{"formula": "C13H6HgN4OS2", "sg": "C2/c, monoclinic", "xc": "r2SCAN+rVV10", "average Bader volume per Hg atom [Å3]": 25.1, "average Bader volume per C atom [Å3]": 10.0, "average Bader volume per O atom [Å3]": 19.2, "average Bader volume per N atom [Å3]": 18.2, "average Bader volume per H atom [Å3]": 6.0, "average Bader volume per S atom [Å3]": 26.3}